Simulation summary

According to N12-SX, Ti2TaWC4 (P2/m) has a density of states within about 0.2 eV of the Fermi level of 0.229 states/eV per atom. According to LDA, LaAuZnSb2 (P3m1) has a formation energy of -0.57 eV/atom. According to r2SCAN, Ba2Zn2SiIn (P-6m2) has a theoretical band gap of 0.00 eV. According to HSE06+D3, HfTi2S6 (R-3, #148) has a volume of 20.4 Å³/atom. At the vdW-DF3-opt2 level, YIrGa5 (P4/mmm, #123) shows a formation energy of -0.55 eV/atom. According to r2SCAN, Ca3MgO4 (Cmmm, #65) (-1.6% uniaxial strain along [001]) has a lattice constant a of 6.623 Å, a lattice constant b of 9.371 Å, a lattice constant c of 3.249 Å, a density of 3.435 g/cm³, a mean distance to the nearest neighbour of 2.293 Å and a shortest distance from Ca to its first shell of neighbours of 2.320 Å. According to rVV10, Sc4O4I3Br (Cm, #8) has a lowest optical phonon at the zone centre (negative if imaginary) of 24.58 cm⁻¹. At the HSE12 level, tin ditelluride (R-3m, #166) shows a theoretical band gap of 0.00 eV. At the WC level, BaSrSeTe (R3m, #160) shows a volume of 35.6 Å³/atom. According to WC, indium niobate (P2/c, #13) (remark: doubtful: it includes the strain energy of another functional's geometry) has a formation energy of -2.41 eV/atom. At the TPSS level, In2Al3P5 (I-4m2, #119) shows a hole mass (harmonic mean over directions) of 0.294 m_e. At the HSE06 level, LaTi2CoPd (I4mm, #107) shows a theoretical band gap of 0.00 eV. At the M11 level, ZnHfO3 (Pnma, #62) shows a theoretical smallest direct gap of 10.97 eV. According to r2SCAN, KLuSe2 (P-3m1, #164) (+1% biaxial strain in the (10-10) plane) has a volume of 28.6 Å³/atom. At the MACE-MPA-0 (machine-learned potential) level, Li3Ag3In2Al4Se12 (I-4, #82) shows a bulk modulus of 39 GPa. At the PBE0 level, Rb2NiBr5 (I4mm) shows a largest spin moment on one atom of 1.035 μB. According to rVV10, TaPt2SSe5 (P3m1) (at 3 GPa) (remark: without LO-TO splitting) has a highest zone-center phonon of 308 cm-1. At the HSE12s level, PdAl (P213) (+0.75% shear strain between [110] and [001]) shows a density of states within about 0.2 eV of the Fermi level of 0.212 states/eV per atom, an energy relative to the unstrained cell of 0.207 meV/atom and a shear stress of 0.572 GPa. At the BEEF-vdW level, AgAuCuSbSe4 (I-4, #82) shows a density of states within about 0.4 eV of the Fermi level of 0.497 states/eV per atom and an energy of mixing from Ag2CuSbSe4 and Au2CuSbSe4 in the I-42m structure of 1.054 meV/atom. According to r2SCAN, Sc4TiN4 (I4/m, #87) has a formation energy of -1.90 eV/atom. According to PBEsol, Ti2SiSn (I-4m2) (on the lattice of Ti2AlSn) has a lowest optical phonon at the zone centre (negative if imaginary) of 121.4 cm⁻¹, a resistivity from phonons at 300 K (in the basal plane) of 50.86 μΩ cm, a resistivity from phonons at 300 K (along c) of 40.04 μΩ cm, an electron-phonon coupling constant λ of 0.549 and an electrons' mean free path at 300 K of 3.131 nm. At the mBEEF level, Ni8Li3Cu (P-3m1, #164) shows a theoretical band gap of 0.00 eV. At the r2SCAN+SOC level, Heusler YPd2Sn (at 5 GPa) shows a density of states within about 0.2 eV of the Fermi level of 0.467 states/eV per atom and a mean Fermi velocity of 5.292 10⁵ m/s. According to LAK, Ti2FeIr2PdAl2 (P-4m2) (+1% biaxial strain in the (001) plane) has a magnetic moment of 0.10 μB/atom.